First-principles data

Calculations on Ag substituting for Nb in fergusonite YNbO4 (C2/c) (1 in 4) with DD-PBE0 (remark: doubtful) yield a theoretical widest gap near the Fermi level of 2.752 eV. As measured, undoped YNbO4 (C2/c) has an optical gap of 4.3 eV (luminescence excitation spectrum). Calculations on Sn2GeSiO8 (C2) with HSE06 yield a theoretical widest gap near the Fermi level of 4.419 eV and a theoretical gap between filled and empty levels of 4.419 eV. Calculations on Zr_V in VFe4AlSi2 (R-3m) (sublattice concentration 1/4) with HSE06 yield a theoretical widest gap near the Fermi level of 1.237 eV and a theoretical gap between filled and empty levels of 0.000 eV. With HSE06, we obtain for ScIn2AlN4 (Amm2) a theoretical widest gap near the Fermi level of 2.328 eV and a theoretical gap between filled and empty levels of 2.328 eV.